First-principles data

When ordered Sn0.25Ge0.75S0.25Se0.75 (space group Pm, #6) is calculated with DFT-LDA, the lowest optical-branch frequency at the BZ center (negative for an imaginary mode) is 41.32 1/cm.